Computed values

HSE run on BaPdO3 (C2/m), (010) surface, 8.4 Å film finished: calculated energy gap = 2.65 eV
HSE run on orthorhombic BeSiN2 (Pna21), cobalt replacing beryllium (Co_Be), on 1 of 8 sublattice sites finished: calculated max. energy gap near EF = 4.560 eV, calculated energy of the lowest unoccupied state relative to the highest occupied state = 4.560 eV, total spin moment per cell = 3 Bohr magnetons, highest spin magnetic moment among all atomic sites = 2.455 Bohr magnetons
r²SCAN run on MnPd6Ni (P4/mmm) finished: cell length a = 3.863 Å
GGA-PBEsol run on Rh5Si2Ge (Pbam) finished: V/N = 13.4 Å3/atom
GGA-PBEsol run on CaTaGe (P4/nmm), (101) surface, 14.3 Å film finished: average DOS within approximately ±0.2 eV of the Fermi level = 0.615 states/eV per atom
optPBE-vdW run on L12 TaRh3 (111) surface (Pm-3m), 6.7 Å thick layer finished: work function Φ = 5.20 eV
GGA-PBEsol run on RhNi5In3Sn3 (Pmm2), gallium replacing tin (Ga_Sn) (next to 3 In, 4 Ni and 2 Rh), on 1 of 6 sublattice sites finished: average DOS within approximately ±0.4 eV of the Fermi level = 0.483 states/eV per atom
r2SCAN+rVV10 run on IrCo5Ni (I4mm), indium replacing iridium (In_Ir), on 1 of 5 sublattice sites finished: average DOS within approximately ±0.4 eV of the Fermi level = 0.893 states/eV per atom, spin polarisation in the vicinity of the Fermi level = -57.22 %, highest spin magnetic moment among all atomic sites = 2.020 Bohr magnetons
r²SCAN run on Mg3Y2Au4 (P-3m1), (10-10) surface, 8.2 Å film (remark: doubtful: the cells may differ in a second way, such as a distortion that only some of them made, so their differences needn't come from the stated change) finished: avg. NN distance rNN = 2.793 Å, distance between the top and bottom atomic planes of the slab = 6.172 Å, minimum atomic pair distance r_min = 2.721 Å
HSE12s run on PuOI (P4/nmm), 2D sheet, number of layers: 1 finished: magnetization M = 1.67 μ_B/atom
r²SCAN run on stannite Cu2HgSiTe4 (I-42m), Bi substituting for Hg, 1 in 5 finished: cell length a = 6.243 Å, length of lattice vector c = 11.67 Å, average of the 4 shortest interatomic distances from the doping site = 3.041 Å, relative change in mean atomic volume = 1.528 %
GGA-PBEsol run on Hg2Zn4SeTe5 (Cm), Cd substituting for Hg (next to 2 Se and 2 Te), 1 in 6 finished: substitution energy = -0.59 eV